| compound | space group | theory | 400–700 nm absorption cross section per volume of a sphere in water in the small-particle limit [μm²/μm³] | 700–1350 nm absorption cross section per volume of a sphere in water in the small-particle limit [μm²/μm³] |
|---|---|---|---|---|
| NbPt₉Al₂ | P4/mmm | r2SCAN | 8.5 | 2.7 |
| Ti2IrS6 | C2/m | r2SCAN+rVV10 | 10 | 5.4 |
| YbNiIr | Imma | r2SCAN | 17 | 3.7 |
| YPtAl₆ | P4/mmm | r2SCAN | 12 | 4.4 |
| Ta3Al2N | P4132 | r2SCAN | 13 | 5.0 |
| Cu₆Zn₂Al | C2/m | r2SCAN | 22 | 1.2 |
| LaScNiP₂ | P6₃mc | r2SCAN | 14 | 3.5 |
| Ti₂PdC | R3m | r2SCAN | 13 | 7.0 |
| Zr₃Rh₇Si₄ | C2/m | r2SCAN | 12 | 4.2 |
| SrAuAl | P-6m2 | r2SCAN | 41 | 7.5 |
| Mn6CoNi | P4/mmm | r2SCAN | 11 | 2.6 |
| TaAu₃ | P4/mmm | r2SCAN | 19 | 4.4 |